DFT results

| formula | space group | case | theory | remark | result |
|---|---|---|---|---|---|
| pristine (1̄11) facet of m-HfO₂ | - | reacted SiI4 (split into I3Si (on Hf and O) and I (on Hf)), coverage = 0.76/nm2 | r2SCAN on r2SCAN+rVV10 geometries | other products may be lower | vacuum-level shift upon adsorption (vs. the adsorbate-free surface) -0.03 eV |
| isolated Mn adatom on W(110) under 3% biaxial tensile strain | - | - | r2SCAN+rVV10 | functionals disagree on its spin | d_min(adatom–W) at the saddle point of the lowest-energy hopping path 2.57 angstrom; adatom z coordinate at the saddle point of the easiest hop, with the clean surface's topmost atom at z = 0 2.10 angstrom; Bader charge at the transition state of the lowest-barrier hop 0.29 e; unsigned Hirshfeld spin moment of the adatom in the transition state for the easiest hop 4.35 μ_B |
| α-quartz SiO2 | P3221 | Mg on Si's site next to interstitial Li, charge -1 | r²SCAN | - | Bader charge of one Si atom 4.0 Å from the defect center 3.23 e; Bader charge of one Si atom 4.1 Å from the defect center 3.23 e |
| amorphous In-Ga-Zn oxide (In:Ga:Zn = 1:2:1) | - | O atom (bonded to 1 Ga and 3 Zn at 1.87 to 2.06 Å), defect-free, quenched sample 7 | r²SCAN | such values missed their lab check; a learned potential made the glass | ¹⁷O quadrupolar coupling constant C_Q -2.77 MHz; EFG asymmetry parameter η 0.54 |
| H interstitial in amorphous In-W-O (In:W = 5:1) | - | - | HSE06 (relaxed in HSE06) | a learned potential made the glass; not checked against measurements; the RPA puts such levels lower in energy; single trapped electrons weren't searched, and may be lower in hybrids | standard deviation of the ε(+1/-1) transition level across defect sites 0.18 eV; standard deviation among sites of the charge-state transition level (+1/-1), after any energetically downhill hop in either charge state 0.18 eV; standard deviation across defect sites of the +1/-1 thermodynamic transition level (non-hydride configurations excluded at charge -1) 0.19 eV |
| amorphous InZnO_x (In/Zn = 1/2) | - | In atom (bonded to 5 O; 2.57 Å from the defect) at interstitial H (charge +1; as a hydroxyl; nearest metals In at 2.5 Å, In at 2.5 Å, In at 2.6 Å, In at 2.7 Å and In at 3.5 Å) | r²SCAN | not checked against measurements; a learned potential made the glass; includes a lasting rearrangement of the glass; without the cell's charged background, about 0.2 eV higher per unit of positive charge; with the core hole its sign may differ | initial-state ΔBE(In 1s) vs. the In mean in the defect-free film 0.21 eV; defect-induced initial-state shift in the In 1s binding energy of the same atom 0.32 eV |
| hafnium silicate (HfSiO₄) | I4₁/amd | (Ti_Hf–V_O) defect complex, charge -1, spin 1/2, about Cs symmetry, nucleus: O with 1 Si at 1.61 Å, 1 Ti at 2.11 Å and 1 Hf at 2.20 Å, 2.11 Å from the atom with the most spin | r2SCAN on HSE06 geometries | - | CQ(¹⁷O) 2.88 MHz; spin density integrated over the atom's Voronoi cell 0.017 electrons |
| Rh(100) with adsorbed CH₂CHCHCH | - | - | RPBE//rev-vdW-DF2 | the same calculation in rev-vdW-DF2 missed its lab check | energy of formation from CH₄(g) and H₂(g) 4.21 eV |
| Sc substituting for one Ti atom at a depth of 2.2 Å in Ti(0001) | - | - | BEEF-vdW on rescaled rev-vdW-DF2 geometries | the same calculation in rev-vdW-DF2 missed its lab check on pure metals; magnetic, but relaxed without spin | substitution energy of Sc for Ti relative to bulk Sc and bulk Ti 0.33 eV; segregation energy relative to the equivalent site 4.5 Å below the surface (negative if this site is favored) 0.13 eV |
| scandium monosilicide (ScSi) | Cmcm | (Cᵢ–V_Sc) defect complex | r2SCAN + defect scattering theory | not checked against measurements; only metastable, as the same atoms are lower as a pair; another form has nearly the same energy | isotropic average of the dilute-limit defect resistivity per at.% 73.9 μΩ cm per at.%; residual resistivity increase per at.% of defects along [100], dilute limit 122 μΩ cm per at.%; b-axis residual resistivity per atomic percent in the dilute limit 82.0 μΩ cm per at.%; c-axis residual resistivity per atomic percent in the dilute limit 18.2 μΩ cm per at.% |
| Tl on Au sites at the Σ9 (221)[11̄0] STGB in fcc Au | - | 76-site bicrystal (narrowest width 5.8 Å, GBs 13 Å apart) with one Tl per 0.51 nm² of GB, stretched normal to the GB plane at 0 K with the lateral cell vectors frozen, strain defined with respect to the clean GB cell's length | r²SCAN | not fully relaxed | centre-to-nearest-nucleus radius of the biggest void at 18% elongation 3.6 angstrom; maximum lateral displacement between neighbouring atoms at 18% strain 3.2 angstrom |
| SiO₂/4H-SiC structure (polar faces) after nitridation | - | O atom (bonded to 3 Si at 1.76 to 1.79 Å; 4.5 Å from the defect's centre; 5.4 Å into the amorphous SiO2 from the interface at the Si face (0001) of 4H-SiC) at an O vacancy (charge +2; 2.3 Å into the amorphous SiO2 from the interface at the C face (000-1) of 4H-SiC) in a stack | PBEsol ΔSCF on HSE06 geometries | atoms' shifts narrowly missed their lab check; one small model of the interface | final-state term of ΔEB(O 1s) relative to the same atom in the defect-free model -0.41 eV |